formula; symmetry; theory; result
Pt2YSi2; Fmmm; DFT-r2SCAN; "minimum Si–Si interatomic distance 2.34 Å; minimum platinum–silicon bond distance d_min 2.46 Å; minimum yttrium–silicon bond distance d_min 3.03 Å"
Zr5TiN6; C2/m; DFT-r2SCAN; "minimum titanium–nitrogen bond distance d_min 2.22 Å; minimum zirconium–nitrogen bond distance d_min 2.26 Å"
GaNiLa; C2/m; DFT-r2SCAN; "minimum nickel–gallium bond distance d_min 2.43 Å; minimum lanthanum–nickel bond distance d_min 2.67 Å"
Cs3As; P6_3cm; r2SCAN+rVV10; minimum cesium–arsenic bond distance d_min 3.62 Å